* PdCoNi (#187): EAM (force field) polycrystalline shear modulus in the Voigt-Reuss-Hill approximation 47.93 GPa, Hill Young's modulus EH 130.3 GPa, νH 0.359, polycrystalline longitudinal elastic wave velocity vl 4.704 km s⁻¹, polycrystalline transverse sound velocity 2.205 km s⁻¹, Debye temperature from elastic constants 317.7 K
* In₄GaAlSb₆ (#8): PET-MAD-S 1.6 (machine-learned potential) polycrystalline shear modulus in the Voigt-Reuss-Hill approximation 23.18 GPa, Hill Young's modulus EH 59.27 GPa, νH 0.278, theoretical Vickers hardness (Hv, empirical model) 3.501 GPa, polycrystalline longitudinal elastic wave velocity vl 3.739 km s⁻¹, polycrystalline transverse sound velocity 2.072 km s⁻¹
* Ba2NbSnO6 (Pmm2): MACE-MPA-0 (machine-learned potential) (remark: doubtful) polycrystalline shear modulus in the Voigt-Reuss-Hill approximation 74.43 GPa, Hill Young's modulus EH 181.6 GPa, νH 0.220, polycrystalline longitudinal elastic wave velocity vl 5.628 km s⁻¹, polycrystalline transverse sound velocity 3.373 km s⁻¹, Debye temperature from elastic constants 452.7 K
* V2SnPbH2 (Pmm2): PET-OMat-S (machine-learned potential) polycrystalline shear modulus in the Voigt-Reuss-Hill approximation 37.02 GPa, Hill Young's modulus EH 96.10 GPa, νH 0.298, polycrystalline longitudinal elastic wave velocity vl 3.832 km s⁻¹, polycrystalline transverse sound velocity 2.056 km s⁻¹, Debye temperature from elastic constants 286.5 K
* La₂CoAlO₆ (#123): CHGNet 0.3.0 (machine-learned potential) polycrystalline shear modulus in the Voigt-Reuss-Hill approximation 70.04 GPa, Hill Young's modulus EH 180.8 GPa, C11 224.4 GPa, C12 117.8 GPa, C13 104.4 GPa, C33 199.2 GPa
* BaCl2 (Fm-3m), on the lattice of SrCl2: PBEsol polycrystalline shear modulus in the Voigt-Reuss-Hill approximation 14.72 GPa, Hill Young's modulus EH 40.77 GPa, C11 84.52 GPa, C12 45.97 GPa, C44 12.28 GPa
* TaSbO₅ (#6): MACE-MPA-0 (machine-learned potential) (remark: doubtful) polycrystalline shear modulus in the Voigt-Reuss-Hill approximation 78.63 GPa, Hill Young's modulus EH 206.3 GPa, νH 0.312, polycrystalline longitudinal elastic wave velocity vl 6.714 km s⁻¹, polycrystalline transverse sound velocity 3.511 km s⁻¹, Debye temperature from elastic constants 482.5 K
* BaFe₂SnO₆ (#123): PET-OMat-S (machine-learned potential) polycrystalline shear modulus in the Voigt-Reuss-Hill approximation 52.23 GPa, Hill Young's modulus EH 139.3 GPa, C11 171.3 GPa, C12 134.3 GPa, C13 104.0 GPa, C33 235.1 GPa
* TlSbSn2O6 (Amm2): MACE-MPA-0 (machine-learned potential) polycrystalline shear modulus in the Voigt-Reuss-Hill approximation 49.56 GPa, Hill Young's modulus EH 128.4 GPa, νH 0.296, polycrystalline longitudinal elastic wave velocity vl 4.748 km s⁻¹, polycrystalline transverse sound velocity 2.558 km s⁻¹, Debye temperature from elastic constants 349.0 K
* ordered GaAs₀.₅Sb₀.₅ (#156), on the lattice of Al2AsSb: PET-OMat-S+D3(BJ) (machine-learned potential) polycrystalline shear modulus in the Voigt-Reuss-Hill approximation 30.06 GPa, Hill Young's modulus EH 76.72 GPa, C11 101.0 GPa, C12 42.17 GPa, C13 25.61 GPa, C33 125.6 GPa
* Cu₆AlBi (#25): PET-OMat-S (machine-learned potential) polycrystalline shear modulus in the Voigt-Reuss-Hill approximation 28.33 GPa, Hill Young's modulus EH 77.37 GPa, νH 0.366, polycrystalline longitudinal elastic wave velocity vl 3.874 km s⁻¹, polycrystalline transverse sound velocity 1.783 km s⁻¹, Debye temperature from elastic constants 245.9 K
* Al₃PAs₂ (#21): PET-OMat-S (machine-learned potential) polycrystalline shear modulus in the Voigt-Reuss-Hill approximation 41.58 GPa, Hill Young's modulus EH 104.5 GPa, highest phonon frequency at q = 0 for the cell used in the calculation 413.3 1/cm, energy per atom referenced to the I4̄m2 atomic arrangement -0.976 meV per atom
* ZrP₂S₆ (#43): MACE-MPA-0 (machine-learned potential) polycrystalline shear modulus in the Voigt-Reuss-Hill approximation 3.41 GPa, Hill Young's modulus EH 8.89 GPa, νH 0.304, polycrystalline longitudinal elastic wave velocity vl 2.324 km s⁻¹, polycrystalline transverse sound velocity 1.234 km s⁻¹, Debye temperature from elastic constants 134.5 K
* BaCdOSe (#63): PET-OMat-S (machine-learned potential) polycrystalline shear modulus in the Voigt-Reuss-Hill approximation 18.29 GPa, Hill Young's modulus EH 48.27 GPa
* ordered LiTa₀.₅Nb₀.₅O₃ (#148): MACE-MPA-0 (machine-learned potential) polycrystalline shear modulus in the Voigt-Reuss-Hill approximation 95.41 GPa, Hill Young's modulus EH 233.7 GPa, C11 266.2 GPa, C12 56.10 GPa, C13 94.56 GPa, C33 250.2 GPa
* Na₉Ga₄ (#63): PET-OMat-S (machine-learned potential) polycrystalline shear modulus in the Voigt-Reuss-Hill approximation 5.96 GPa, Hill Young's modulus EH 15.82 GPa, νH 0.326, polycrystalline longitudinal elastic wave velocity vl 3.162 km s⁻¹, polycrystalline transverse sound velocity 1.607 km s⁻¹, Debye temperature from elastic constants 179.0 K
* Cr₃Mn₃Pt₂ (#187): MACE-MPA-0 (machine-learned potential) polycrystalline shear modulus in the Voigt-Reuss-Hill approximation 70.97 GPa, Hill Young's modulus EH 171.2 GPa, C11 189.4 GPa, C12 54.21 GPa, C13 31.66 GPa, C33 265.2 GPa
* cubic perovskite PbHfO₃, at 5 GPa: rVV10 polycrystalline shear modulus in the Voigt-Reuss-Hill approximation 94.30 GPa, Hill Young's modulus EH 242.7 GPa, C11 368.3 GPa, C12 100.7 GPa, C44 74.39 GPa
* TiTaCSi (#160): PET-OMat-S (machine-learned potential) polycrystalline shear modulus in the Voigt-Reuss-Hill approximation 42.02 GPa, Hill Young's modulus EH 116.6 GPa, C11 251.5 GPa, C12 120.5 GPa, C13 134.2 GPa, C33 283.6 GPa
* ordered InAl₀.₅Ga₀.₅O₃ (#44): MACE-MPA-0 (machine-learned potential) polycrystalline shear modulus in the Voigt-Reuss-Hill approximation 38.26 GPa, Hill Young's modulus EH 101.4 GPa, νH 0.325, polycrystalline longitudinal elastic wave velocity vl 5.858 km s⁻¹, polycrystalline transverse sound velocity 2.985 km s⁻¹, Debye temperature from elastic constants 392.5 K
* wurtzite AlAs (#186): PET-MAD-S 1.6 (machine-learned potential) polycrystalline shear modulus in the Voigt-Reuss-Hill approximation 39.75 GPa, Hill Young's modulus EH 100.1 GPa, C11 128.8 GPa, C12 46.61 GPa, C13 31.11 GPa, C33 147.6 GPa; vs lab value: AlAs (F-43m): shear modulus 42.4 GPa, Young's modulus 116 GPa
* MnFePt₃Ni₃ (#99): MACE-MPA-0 (machine-learned potential) polycrystalline shear modulus in the Voigt-Reuss-Hill approximation 92.14 GPa, Hill Young's modulus EH 241.1 GPa, C11 300.4 GPa, C12 164.5 GPa, C13 169.8 GPa, C33 278.9 GPa
* wurtzite GaP (P63mc): GFN1-xTB (tight binding) polycrystalline shear modulus in the Voigt-Reuss-Hill approximation 38.70 GPa, Hill Young's modulus EH 97.82 GPa, C11 125.6 GPa, C12 46.57 GPa, C13 32.81 GPa, C33 146.4 GPa; vs lab value: GaP (F-43m): shear modulus 56.5 GPa, Young's modulus 139 GPa (polycrystal, 298 K)
* Pt₃CuAl₄ (#146): MACE-MPA-0 (machine-learned potential) polycrystalline shear modulus in the Voigt-Reuss-Hill approximation 62.34 GPa, Hill Young's modulus EH 167.0 GPa, C11 266.6 GPa, C12 139.3 GPa, C13 125.1 GPa, C33 249.6 GPa
* Cu₂Nb₃S₆Te (#38): PET-OMAD-S (machine-learned potential) polycrystalline shear modulus in the Voigt-Reuss-Hill approximation 36.69 GPa, Hill Young's modulus EH 96.22 GPa, νH 0.311, polycrystalline longitudinal elastic wave velocity vl 4.935 km s⁻¹, polycrystalline transverse sound velocity 2.583 km s⁻¹, Debye temperature from elastic constants 326.6 K
* Nb₃Si₄As₂ (#21): PET-OMat-S (machine-learned potential) polycrystalline shear modulus in the Voigt-Reuss-Hill approximation 107.4 GPa, Hill Young's modulus EH 262.8 GPa
* FeNi₃B₃ (#9): SevenNet-l3i5 (machine-learned potential) polycrystalline shear modulus in the Voigt-Reuss-Hill approximation 74.15 GPa, Hill Young's modulus EH 200.0 GPa
* SnSc₂Te₄ (#166), on the lattice of GeSc2Te4: rVV10 polycrystalline shear modulus in the Voigt-Reuss-Hill approximation 22.23 GPa, Hill Young's modulus EH 57.35 GPa, C11 77.77 GPa, C12 27.34 GPa, C13 31.57 GPa
* Cd₂AsCl (#156): PET-OMAD-S+D3(BJ) (machine-learned potential) polycrystalline shear modulus in the Voigt-Reuss-Hill approximation 8.02 GPa, Hill Young's modulus EH 22.16 GPa, C11 67.18 GPa, C12 50.18 GPa, C13 19.72 GPa, C33 25.07 GPa
* ordered In₀.₅Ga₀.₅As (#156): r²SCAN polycrystalline shear modulus in the Voigt-Reuss-Hill approximation 34.89 GPa, Hill Young's modulus EH 88.28 GPa, C11 111.1 GPa, C12 41.44 GPa, C13 30.17 GPa, C33 139.2 GPa
* ordered Ca₀.₅Sr₀.₅SnO₃ (#225): MACE-MPA-0 (machine-learned potential) polycrystalline shear modulus in the Voigt-Reuss-Hill approximation 84.65 GPa, Hill Young's modulus EH 212.7 GPa, C11 282.5 GPa, C12 77.24 GPa, C44 74.41 GPa, νH 0.257
* Cu: CHGNet 0.3.0 (machine-learned potential) polycrystalline shear modulus in the Voigt-Reuss-Hill approximation 31.10 GPa, Hill Young's modulus EH 87.97 GPa, C11 188.8 GPa, C12 161.9 GPa, C44 53.96 GPa, νH 0.414; vs lab value: shear modulus 48 GPa (bulk), Young's modulus 117 GPa (bulk material), C11 170 GPa (fcc, single crystal, listed beside 0 K calculations), C12 122 GPa (cubic, 298 K), C44 75.8 GPa (fcc, single crystal, 298 K), Poisson's ratio 0.355 (polycrystal, 99.9% purity)